Simulation summary

compound; symmetry; theory; formation energy from the elements [eV atom⁻¹]
WICl3; Immm, orthorhombic; HSEsol; -0.72
Rb3TlF6; I4/mmm, tetragonal; DFT (r2SCAN); -2.55